Formula & Space group & Functional & Remark & Mixing energy relative to RbCd$_4$As$_3$ and CsCd$_4$As$_3$ in the R$\bar{3}$m structure [meV per atom] \\
\hline
monoclinic cesium rubidium cadmium arsenide (CsRbCd$_8$As$_6$) & No. 10 & r²SCAN+D3(BJ) & doubtful: it includes the strain energy of another functional's geometry & 2.469 \\